monoclinic C12H14Cl2N2O2 (C2/c, monoclinic) by r²SCAN+rVV10 shifted to the HSE06 gap -> onset of direct absorption at 1 per μm 5.19 eV, computed onset above band gap 0.14 eV, onset of direct absorption at 10 per μm 5.22 eV, direct absorption at 589 nm 0.00 per μm, efficiency of an ideal solar cell 0.5 μm thick by direct absorption 0.0 %